First-principles data

MoReS4 in No. 59
functional: r2SCAN+rVV10
density of states within about 0.4 eV of the Fermi level: 0.419 states/eV per atom

vacancy-ordered double perovskite Rb2PdI6, Ba atom occupying a Rb lattice site, 1 in 8
functional: DFT (LDA)
remark: doubtful
theoretical gap between filled and empty levels: 0.000 eV